r2SCAN meta-GGA run on TiMoSb3 [P-4c2] finished: shear modulus G = 42 GPa, E = 111 GPa
r2SCANh run on Cs2LuGaO4 [P1] finished: average volume per atom = 21.8 Å³/atom
r2SCAN+U run on Ti₄O₇ [P1] finished: ρ = 4.26 g/cm^3, decomposition energy ΔE_d (compound minus competing phases) = 7 meV atom⁻¹ [measured: Ti4O7 (room-temperature triclinic, P-1): density 4.32 g/cm³ (298 K, X-ray density)]
DFT (PBEsol) run on WMgYLiN₄ [Pc] finished: average volume per atom = 13.4 Å³/atom
Boltzmann equation in PET-MAD, on a structure that the potential relaxed and DFT didn't run on NaVO3 [C2/c], temperature: 300 finished: average fractional linewidth Γ/ω at T = 300 K from the phonon BTE with an ML potential = 8.10 %
r2SCAN meta-GGA run on Ni₃Sb [I4/mmm] finished: bulk modulus B = 182 GPa
r2SCAN meta-GGA run on Be₃GeP₂S₂ [P-4m2], temperature: 300 finished: r2SCAN BTE lattice thermal conductivity along c at 300 K = 26.89 W/(m·K)
r2SCAN+rVV10 run on SrO [P6₃/mmc] finished: formation energy = -2.99 eV per atom [measured: SrO (Fm-3m): formation enthalpy -589.1 kJ/mol, or -3.053 eV/atom (298 K)]